Computed values

formula & space group & case & functional & remark & mean electron mass [electron masses] \\
\hline
TiGe3O8 & Immm & - & LDA & doubtful & 0.50 \\
Zn₃SSe₂ & Cmc2₁, orthorhombic & -4.5% isotropic strain within the (100) plane & PBEsol & - & 0.13 \\
GeSiO4 & F-43m & - & r2SCAN & - & 0.48 \\
cubic Li₂S & - & - & PBE & - & 0.41 \\
W2MoS4Se2 & - & sheet, +4% biaxial strain in its plane & PBEsol & - & 0.32 \\
W₂Mo₂SSe₇ & Pm, monoclinic & +4.5% isotropic strain within the (001) plane & PBE+D3(BJ) & - & 0.55 \\
KLiNb₂O₆ & R32, rhombohedral & - & PBE & - & 0.48 \\
marcasite FeS2 & Pnnm & +3% biaxial strain in the (001) plane, other dimensions held & PBE & - & 1.51 \\
Ti3N2O3 & Cm & - & PBE & - & 0.88 \\
LaTlSSe & R3m, rhombohedral & - & PBE & - & 0.83 \\
Mg₅Zn₂O₇ & C2/m, monoclinic & +1.5% isotropic strain within the (100) plane & PBEsol & - & 0.28 \\
ordered Sn₀.₅Si₀.₅O₂ & Cmmm, orthorhombic & sheared by +4.5% between the [001] and [010] axes & rev-vdW-DF2 & - & 0.24 \\
ordered AlP₀.₅As₀.₅ & R3m, rhombohedral & -1.5% axial strain in the [0001] direction & r2SCAN+D4 & - & 0.32 \\
ordered Hf₀.₅Zr₀.₅O₂ & P4̄m2, tetragonal & - & PBE & - & 0.88 \\
MoAsF & R3m & +2.25% uniaxial strain along [1-100] & LDA & doubtful & 0.96 \\
ordered W₀.₅Mo₀.₅Te₂ & P3̄m1, trigonal & +0.8% isotropic strain within the (0001) plane & GLLB-SC & doubtful & 0.53 \\
InGaAl₂N₄ & Cm, monoclinic & +2% (001) biaxial strain, out-of-plane dimension fixed & PBEsol & - & 0.18 \\
GeTiO4 & Cmmm & on the lattice of GeSiO4 & PBEsol & - & 0.67 \\
ordered W₀.₂₅Mo₀.₇₅S₂ & Pmm2, orthorhombic & - & PBE+D3(BJ) & doubtful & 0.69 \\
CuAlCl₄ & P2/m, monoclinic & -2.4% axial strain in the [100] direction & PBE+D4 & - & 0.46 \\
Ga₄Al₂P₅As & Cm, monoclinic & +2% isotropic strain within the (001) plane & RPBE & - & 0.12 \\
Al₂ScIn₃N₆ & C2, monoclinic & - & LDA & - & 0.20 \\
La2ScAlO6 & C2/m & - & PBEsol & - & 0.89 \\
BiMn₂VO₇ & Cm, monoclinic & -1% isotropic strain within the (001) plane & LAK & - & 1.22 \\
Ba₂ZrTiO₆ & Fm3̄m, cubic & at p = 7.5 GPa & PBE & - & 0.61 \\
NaBiO3 & R-3 & on the lattice of NaNbO3 & PBE & - & 0.37 \\
Cd5S3Se2 & R3m & +3% biaxial strain in the (0001) plane & PBEsol & - & 0.08 \\
Ba2ZrPbO6 & P4/mmm & +2.4% biaxial strain in the (001) plane, other dimensions held & rSCAN & - & 0.21 \\
TaNb₂VO₁₀ & Pm, monoclinic & at p = 8 GPa & PBEsol & doubtful & 2.09 \\
AgCuCl₂ & R3m, rhombohedral & - & PBEsol & - & 0.24 \\
CsZnBr₃ & P6₃/mmc, hexagonal & - & PBE & - & 0.31 \\
Sr₂HfTiO₆ & P4/mmm, tetragonal & - & PBEsol & doubtful & 0.64 \\